| Compound | System | Method | Remark | Average length of the stretching bonds [Å] |
|---|---|---|---|---|
| α-cristobalite SiO$_2$(101) with a single-silanol density of 4.9 nm⁻² | band of the O-C stretch of CH3 bonded to O (2 modes per cell) at the reacting site after the step O-H* + SiPh(OMe)3 → O-SiPh(OMe)2* + MeOH, simulation cell of 1.6 nm² | PBEsol | another conformer than in r2SCAN+rVV10; the product may have lower forms | 1.433 |